First-principles data

r2SCAN on r2SCAN+rVV10 geometries run on amorphous SiO2 with 4.1 OH groups/nm², C atom (in C16H41HfN4; bonded to 3 H and C; C-C 1.53 Å; one of 7 alike) of reacted Hf(NEt2)4 (turned into C16H41HfN4 (with H from the slab, on O)), coverage 0.34 per nm² (remark: one small patch, and a learned potential made the glass; the surface is metastable, as it has a lower form; other products may be lower) finished: ground-state partial charge on C from Bader analysis = 0.09 e, net Bader charge of the core-ionized carbon atom, core-hole charge included = -1.08 e, Bader electrons gained by the adsorbate upon core-hole creation (overestimates the charge transfer) = 0.03, spread of initial-state C 1s binding-energy shifts over like sites (maximum minus minimum) = 0.78 eV
r2SCAN on r2SCAN+rVV10 geometries run on bare Ru(0001), C atom (bonded to 2 H, N and C; one of 3 alike) of intact adsorbed NEt3, coverage 0.99 per nm² finished: ground-state partial charge on C from Bader analysis = 0.32 e, net Bader charge of the core-ionized carbon atom, core-hole charge included = -0.78 e, Bader electrons gained by the adsorbate upon core-hole creation (overestimates the charge transfer) = 0.46, spread of initial-state C 1s binding-energy shifts over like sites (maximum minus minimum) = 0.05 eV